Q: What does PBEsol give for the lithium magnesium cobalt oxide LiMg$_2$Co$_3$O$_8$ (space group R3m)?
A: The V/N is 9 Å³/atom.

Task: estimate the PBEsol result for the bismuth gallium oxide BiGaO$_3$ (space group R-3c).
Answer: V/N 12 Å³/atom